Niobium at the vanadium position (Nb_V) in Pt6VTa [P4/mmm] (1 of 4 replaced) was studied in r2SCAN, where its net spin moment of the cell equals 8.031 μB and its largest spin moment on one atom equals 2.319 μB.